First-principles data

Formula	Case	Method	Remark	Result
bare TiO₂ anatase (101) surface	surface Ti atom (bonded to 5 O, and to Cl of the adsorbate; 0.6 Å below the adsorbate-free surface's top heavy atom) beside reacted SiHCl3 (split into Cl2HSi (on O and Ti) and Cl (on Ti)), areal coverage of 0.86 per square nanometer	r²SCAN on r²SCAN+rVV10 geometries	other products may be lower	Bader charge on Ti in the ground state 2.29 e; atoms-in-molecules (AIM) charge on Ti with the core vacancy present and its charge counted 2.06 e
clean TiN(100) slab	surface Ti atom (bonded to 5 N, and to N of the adsorbate; 0.2 Å above the adsorbate-free surface's top heavy atom) beside the adsorbed product of the step SiH3(NiPr2) → SiH3* + NiPr2*, areal coverage of 0.86 per square nanometer	r²SCAN on r²SCAN+rVV10 geometries	the product may have lower forms	Bader charge on Ti in the ground state 1.98 e; atoms-in-molecules (AIM) charge on Ti with the core vacancy present and its charge counted 1.60 e
clean (001) face of TiSi₂ in the C54 structure	surface Ti atom (bonded to 8 Si, and to Cl of the adsorbate; level with the adsorbate-free surface's top heavy atom; one of 3 alike) beside reacted SiMeCl3 (split into CH3Cl2Si (on Si and Ti) and Cl (on Ti)), areal coverage of 0.64 per square nanometer	r²SCAN on r²SCAN+rVV10 geometries	the thin slab distorts; the surface is metastable, as it has a lower form; other products may be lower	Bader charge on Ti in the ground state 1.28 e; atoms-in-molecules (AIM) charge on Ti with the core vacancy present and its charge counted 0.89 e; initial-state Ti 2p3/2 CLS range over like atoms (max − min) 0.21 eV